Simulation summary

| compound | symmetry | case | method | mean distance to the nearest neighbour [Å] | height between the outermost atoms [Å] | mean spacing of the layers [Å] |
|---|---|---|---|---|---|---|
| ordered Hf0.5Zr0.5SSe | Cm | 2D form, 2 layers | r2SCAN+D3(BJ) | 2.583 | 9.059 | 6.056 |